{"compound": "Pd3Al", "space_group": "Pm-3m", "method": "WC", "density of states within about 0.4 eV of the Fermi energy [states/eV per atom]": 0.714}
{"compound": "Hf3Ti2C5", "space_group": "Immm", "method": "MACE-MPA-0 (machine-learned potential)", "lowest zone-center optical phonon frequency (negative if imaginary) [cm-1]": 125.9}
{"compound": "Fe2IrCo2NiGa2", "space_group": "P-4m2", "system": "neutral Ni-on-Ga antisite defect, 32-atom simulation cell", "method": "r2SCAN meta-GGA", "density of states within about 0.4 eV of the Fermi energy [states/eV per atom]": 0.458, "degree of spin polarisation around EF [%]": -40.04, "maximum spin magnetic moment on a single atom [Bohr magnetons]": 3.022}
{"compound": "LiNbO3-type MgTiO3", "space_group": "R3c", "system": "Te atom occupying a Ti lattice site, 1-in-8 replacement", "method": "HSE06 hybrid DFT", "calculated largest gap near EF [eV]": 3.187, "calculated HOMO-LUMO energy gap ΔEHL [eV]": 3.187, "expt.": "undoped MgTiO3 (R-3): band gap = 3.7 eV (298 K)"}
{"compound": "beta-WB", "space_group": "Cmcm", "system": "Ga substituting for B, 1 in 14", "method": "r2SCAN+SOC", "remark": "doubtful: it includes the strain energy of another functional's geometry", "substitution energy E_sub [eV]": 3.2}
{"compound": "Ni2CuAl", "space_group": "Pmmm", "system": "(110) surface, 6.2 Å film", "method": "PET-OMat-S (machine-learned potential)", "surface energy per unit area [J/m²]": 1.7}
{"compound": "PdAg2F5(1 0 0) slab", "space_group": "C2/c", "system": "10.0 Å slab", "method": "BLYP", "remark": "doubtful", "work function Φ [eV]": 5.4}
{"compound": "LaAuS2", "space_group": "Pc", "method": "r2SCAN meta-GGA", "a [Å]": 4.494, "lattice parameter b [Å]": 9.184, "c [Å]": 7.093}